Simulation summary

We ran r²SCAN on a neutral Ta vacancy in SrTaNO2 (space group P4mm) (30-atom cell) (remark: doubtful: the moment doesn't fit the electron count, so bands are partly filled on this k-mesh) and found that its net μ_spin per cell is 4.096 μ_B and its largest on-site spin moment is 1.750 μ_B.
We ran vdW-DF on zinc at the indium position in InFeB2O6 (space group R-3) (1-in-4 replacement) (remark: not the ground state) and found that its net μ_spin per cell is 19 μ_B and its largest on-site spin moment is 4.063 μ_B.
When lead at the yttrium position in YAlN2 (space group Pna21) (1-in-8 replacement) is calculated with PBEsol, the net μ_spin per cell is 0.926 μ_B and the largest on-site spin moment is 0.188 μ_B.
We ran r²SCAN on hydrogen at the oxygen position in α-cristobalite SiO2 (1-in-32 replacement) and found that its net μ_spin per cell is 1 μ_B and its largest on-site spin moment is 0.144 μ_B.